DFT results

HSE06 + one-dimensional multiphonon theory predicts that Au on Hf's site in monoclinic HfO2 in P21/c (net spin 0 μB at charge -1 and 1 μB at charge -2) (remark: other routes probably dominate; depends on where the coupling is taken; such values missed their lab check badly, and real capture can be far faster) has a direct multiphonon capture cross-section at 300 K (electron capture at charge -1) of 1.8e-20 cm², a direct multiphonon capture cross-section at 150 K (electron capture at charge -1) of 2e-21 cm², a direct multiphonon capture cross-section at 450 K (electron capture at charge -1) of 7.3e-20 cm², a direct multiphonon capture coefficient at 300 K (electron capture at charge -1) of 1.7e-13 cm³/s and an activation energy of the capture cross-section near 300 K (electron capture at charge -1) of 0.09 eV.